BN (P-6m2), sheet, 1 layer / HSE06@PBE / electron affinity (EA): 0.98 eV; vs expt.: BN (cubic, F-43m): electron affinity -0.3 eV
chalcopyrite MgSiP2 (I-42d) / PET-OMat-S (machine-learned potential) / E_form: -0.43 eV per atom